Calculations on Sn5S4Se (R-3m) with PBEsol yield an elastic modulus C$_{44}$ of 51.79 GPa, a Poisson's ratio from the Hill-averaged bulk and shear moduli of 0.279, a longitudinal sound velocity v$_l$ (polycrystalline) of 4.287 km/s, a S-wave velocity of the polycrystalline material of 2.374 km/s and a Debye temperature from elastic wave velocities of 272.4 K. Calculations on NiCuIn$_4$ (P4/mmm) with HSE06 yield a density of electronic states g(E) within roughly 0.2 eV on either side of the Fermi level of 0.296 states/eV per atom, a G$_{Hill}$ of 38.96 GPa, a Hill Young's modulus E$_H$ of 99.72 GPa, an elastic modulus C$_{11}$ of 124.9 GPa, an elastic modulus C$_{12}$ of 57.94 GPa and an elastic modulus C$_{13}$ of 46.96 GPa. Calculations on Y3Pd2Ga (P4/mmm) with r²SCAN yield a 300 K lattice-scattering resistivity in the basal plane of 20.20 micro-ohm cm, an electron-phonon mass enhancement parameter λ of 0.412 and an electronic MFP λ$_e$ (T = 300 K) of 6.123 nm. Calculations on KAgCdSeS (P$\bar{1}$) with DD-r2SCANH yield a theoretical E$_g$^dir of 3.847 eV.